Simulation summary

When monoclinic ordered Sc0.6In0.4N (C2/m) is calculated with rev-vdW-DF2, the theoretical band gap is 1.19 eV.